Simulation summary

transition-state theory on r²SCAN+rVV10 run on clean (111) facet of Cu, bis(ethylcyclopentadienyl)ruthenium adsorbed on a full inhibitor layer of thiophene (bound by thiophene → C4H3S* + ½ H2; 4.7 per nm²), 1.48 nm² periodic slab, gas held at 10 Pa (remark: not checked against measurements; with estimated vibrations) finished: lg θeq for molecular adsorption at 250 °C, with no reactions considered = -7.1
transition-state theory on r²SCAN+rVV10 run on methylated amorphous SiO2 (a model of SiOCH), with 2.8 Si-CH3 and 1.4 OH per nm², bis(hexafluoroacetylacetonato)copper adsorbed, 2.90 nm² cell, gas at 10 Pa (remark: not checked against measurements; one patch of a glass that a learned potential made; the slab may have a lower form) finished: lg θeq for molecular adsorption at 250 °C, with no reactions considered = -3.5
transition-state theory on rev-vdW-DF2//r²SCAN+rVV10 run on TiN(111), with a full layer of O in the places of the next N, and H on one O in three, carrying the product of Ru(chd)(CO)3 → Ru(chd)(CO)2* + CO, H2 adsorbed, 0.93 nm² periodic slab, gas held at 10 Pa (remark: not checked against measurements) finished: lg θeq for molecular adsorption at 250 °C, with no reactions considered = -7.4
transition-state theory on optB88-vdW//r²SCAN+rVV10 run on clean (110) facet of W, MoO2Br2 adsorbed on a full inhibitor layer of aniline (bound by aniline → C6H6N* + ½ H2; 2.7 per nm²), less one molecule per cell,, 1.48 nm² periodic slab, gas held at 10 Pa (remark: not checked against measurements; with estimated vibrations) finished: lg θeq for molecular adsorption at 400 °C, with no reactions considered = 0.0
transition-state theory on ωB97M-V//r²SCAN+rVV10 run on amorphous HfO2 with 6.7 OH per nm², (cyclopentadienyl)tris(dimethylamido)zirconium adsorbed on a full inhibitor layer of butanethiol (bound by BuSH + OH* → C4H9S* + H2O; 3.3 per nm²), less one molecule per cell,, 1.19 nm² cell, gas at 10 Pa (remark: not checked against measurements; one patch of a glass that a learned potential made; with estimated vibrations) finished: lg θeq for molecular adsorption at 250 °C, with no reactions considered = -5.1
transition-state theory on rev-vdW-DF2//r²SCAN+rVV10 run on clean (0001) facet of Ru, bis(acetylacetonato)dicarbonylruthenium adsorbed on a full inhibitor layer of butanethiol (bound by BuSH → C4H9S* + ½ H2; 5.7 per nm²), less one molecule per cell,, 1.57 nm² periodic slab, gas held at 10 Pa (remark: not checked against measurements; with estimated vibrations) finished: lg θeq for molecular adsorption at 250 °C, with no reactions considered = -9.2
transition-state theory on ωB97M-V//r²SCAN+rVV10 run on hexagonal La2O3(0001) surface with a hydroxyl density of 10.0 OH/nm², tricarbonyl(2,3-dimethylbutadiene)ruthenium adsorbed, 1.20 nm² periodic slab, gas held at 10 Pa (remark: not checked against measurements; the slab has a lower form; the surface has many forms, and lower ones may exist) finished: lg θeq for molecular adsorption at 250 °C, with no reactions considered = -6.5
transition-state theory on r²SCAN+rVV10 run on amorphous Al2O3 with 7.2 OH per nm², (cyclopentadienyl)indium adsorbed on a full inhibitor layer of (dimethylamino)trimethylsilane (bound by SiMe3(NMe2) + H* → SiC3H9* + C2H7N; 2.7 per nm²), 1.11 nm² cell, gas at 10 Pa (remark: not checked against measurements; one patch of a glass that a learned potential made; the slab has a lower form; with estimated vibrations) finished: lg θeq for molecular adsorption at 250 °C, with no reactions considered = -7.3